Calculated properties

compound  case  method  remark  result
a-HfO2 slab with 6.7 surface OH per nm²  reaction SiMe3(NEt2) → SiMe3* + NEt2* (with one of the surface's OH pulled off it and onto the Si, so that the unit has no bond to the surface; SiMe3(NEt2) = (diethylamino)trimethylsilane), 1.19 nm² supercell, gas pressure 10 Pa  transition-state theory on rev-vdW-DF2//r2SCAN+rVV10  this method missed its lab check on sticking probabilities; a product has no bond to the surface, and might desorb; one patch of a glass that a learned potential made; the product can fall back, so it assumes a further step that takes 1 s; with estimated vibrations  log10 of the net rate per site in s⁻¹, ignoring competing reactions (150 °C) -15.3; log10 of the net rate per site in s⁻¹, ignoring competing reactions (250 °C) -14.5; log10 of the net rate per site in s⁻¹, ignoring competing reactions (350 °C) -14.9; log10 of the net rate per site in s⁻¹, ignoring competing reactions (450 °C) -15.2
bare TiN(100)  reaction Mo(CO)6 → Mo(CO)5* + CO* at a full inhibitor layer of butanal (bound by butanal → C4H7O* + ½ H2; 5.6 per nm²), 1.78 nm² cell, gas at 10 Pa  transition-state theory on r2SCAN+rVV10  not checked against measurements; from a constrained structure, not a true saddle; the product can fall back, so it assumes a further step that takes 1 s; with estimated vibrations  log10 of the net rate per site in s⁻¹, ignoring competing reactions (150 °C) -33.4; log10 of the net rate per site in s⁻¹, ignoring competing reactions (250 °C) -30.0; log10 of the net rate per site in s⁻¹, ignoring competing reactions (350 °C) -27.7
bare Ru(0001)  reaction [C2H5O]* + RuCp2 → C5H5* + [C2H5O]Ru(C5H5) (RuCp2 = bis(cyclopentadienyl)ruthenium) at a full inhibitor layer of ethanol (bound by EtOH → C2H5O* + ½ H2; 5.7 per nm²), less one molecule per cell,, 1.57 nm² cell, gas at 10 Pa  transition-state theory on r2SCAN+rVV10  not checked against measurements; a lower path may exist; an inhibitor lifts off the surface, over an unknown barrier; from a constrained structure, not a true saddle; the separated products may be too high; with estimated vibrations  log10 of the net rate per site in s⁻¹, ignoring competing reactions (150 °C) -13.2; log10 of the net rate per site in s⁻¹, ignoring competing reactions (250 °C) -10.8
Cu (111), bare  reaction Ru(PhEt)(Et-chd) → Ru(PhEt)* + Et-chd* (Ru(PhEt)(Et-chd) = (1-ethyl-1,4-cyclohexadiene)(ethylbenzene)ruthenium) at a full inhibitor layer of acetylacetone (enol) (bound by Hacac → C5H7O2* + ½ H2; 2.7 per nm²), less one molecule per cell,, 1.48 nm² supercell, gas pressure 10 Pa  transition-state theory on r2SCAN+rVV10  not checked against measurements; a by-product's leaving isn't counted; a spectator ligand has slipped on or left its metal; from a constrained structure, not a true saddle; the inhibitors move aside, over an unknown barrier; the product can fall back, so it assumes a further step that takes 1 s; the top may be a constrained point on the way into the layer; with estimated vibrations  log10 of the net rate per site in s⁻¹, ignoring competing reactions (150 °C) -13.9; log10 of the net rate per site in s⁻¹, ignoring competing reactions (250 °C) -13.6; log10 of the net rate per site in s⁻¹, ignoring competing reactions (350 °C) -13.4
methylated a-SiO2 (SiOCH model) with 2.8 Si-CH3 and 1.4 OH per nm²  reaction AlH3(NMe3) → AlH3* + NMe3 (AlH3(NMe3) = trihydrido(trimethylamine)aluminium) at a full inhibitor layer of (dimethylamino)trimethylsilane (bound by SiMe3(NMe2) + H* → SiC3H9* + C2H7N; 0.7 per nm²), 1.45 nm² supercell, gas pressure 10 Pa  transition-state theory on r2SCAN+rVV10  not checked against measurements; no saddle was found; one patch of a glass that a learned potential made; the products lie above the transition state; the slab may have a lower form; with estimated vibrations  log10 of the net rate per site in s⁻¹, ignoring competing reactions (150 °C) -4.8; log10 of the net rate per site in s⁻¹, ignoring competing reactions (250 °C) -3.6; log10 of the net rate per site in s⁻¹, ignoring competing reactions (350 °C) -3.0
bare W(110)  reaction Mo(MeCp)(CO)2(NO) → Mo(MeCp)(CO)2(NO)* (between the inhibitors; Mo(MeCp)(CO)2(NO) = dicarbonyl(methylcyclopentadienyl)(nitrosyl)molybdenum) at a full inhibitor layer of butanethiol (bound by BuSH → C4H9S* + ½ H2; 6.1 per nm²), less one molecule per cell,, 1.48 nm² cell, gas at 10 Pa  transition-state theory on rev-vdW-DF2//r2SCAN+rVV10  not checked against measurements; from a constrained structure, not a true saddle; the reference layer relaxed to a lower form; the top may be a constrained point on the way into the layer; with estimated vibrations  log10 of the net rate per site in s⁻¹, ignoring competing reactions (150 °C) -15.0; log10 of the net rate per site in s⁻¹, ignoring competing reactions (250 °C) -12.5; log10 of the net rate per site in s⁻¹, ignoring competing reactions (350 °C) -10.8